## NaCl-type TbN
revPBE results
elastic constant C33: 306 GPa
elastic constant C44: 117 GPa
elastic constant C66: 117 GPa

## diamond (C)
r2SCAN+D3 results
elastic constant C33: 1120 GPa
elastic constant C44: 595 GPa
elastic constant C66: 595 GPa
measured: C44 = 578 GPa (diamond, single crystal, 298 K)

## ZnSO4·7H2O (space group P212121)
HSE06+D3 results
elastic constant C33: 38.1 GPa
elastic constant C44: 12.8 GPa
elastic constant C66: 20.3 GPa

## YbAgGe (space group P-62m)
revPBE results
elastic constant C33: 84.2 GPa
elastic constant C44: 43.9 GPa
elastic constant C66: 26.5 GPa
measured: C33 = 39.7 GPa (hexagonal, single crystal, 4.2 K, zero field, ultrasonic phase comparison), C44 = 34.4 GPa (hexagonal, single crystal, 4.2 K, zero field, ultrasonic phase comparison), C66 = 25 GPa (single crystal, 4.2 K, zero magnetic field, ultrasonic phase comparison)

## monazite LaPO4
optB86b-vdW results
elastic constant C33: 184 GPa
elastic constant C44: 46.3 GPa
elastic constant C66: 45.7 GPa

## CeSn3 (space group Pm-3m)
rVV10 results
elastic constant C33: 79.3 GPa
elastic constant C44: 37.9 GPa
elastic constant C66: 37.9 GPa

## C15 CaAl2 (space group Fd-3m)
r²SCAN results
elastic constant C33: 123 GPa
elastic constant C44: 44.6 GPa
elastic constant C66: 44.6 GPa

## hcp Tc (space group P63/mmc)
r²SCAN results
elastic constant C33: 572 GPa
elastic constant C66: 127 GPa

## chalcopyrite CuGaS2 (space group I-42d)
LDA results
elastic constant C33: 131 GPa
elastic constant C44: 56.8 GPa
elastic constant C66: 57.4 GPa

## orthorhombic OsB2
r2SCAN0 results
elastic constant C33: 836 GPa
elastic constant C44: 206 GPa
elastic constant C66: 227 GPa

## Ni2SiO4 spinel
vdW-DF3-opt2 results
elastic constant C33: 345 GPa
elastic constant C44: 85.2 GPa
elastic constant C66: 85.2 GPa
measured: C44 = 106 GPa (spinel, single crystal, 298 K)

## CsMnBr3 (space group P63/mmc)
r²SCAN results
elastic constant C33: 41.4 GPa
elastic constant C44: 3.3 GPa
elastic constant C66: 9.0 GPa
measured: C33 = 39.3 GPa (single crystal, 298 K, ultrasonic phase comparison), C44 = 2.9 GPa (single crystal, 298 K, ultrasonic phase comparison)